1. Sc solute at a symmetric Σ11 (332)/[1-10] tilt boundary in BCC Mo, 1.07 solute atoms per nm²: DFT (PBEsol) (remark: the same calculation in r2SCAN missed its lab check) segregation energy from its most stable site in bulk Mo (negative if bound) (most stable site) -0.48 eV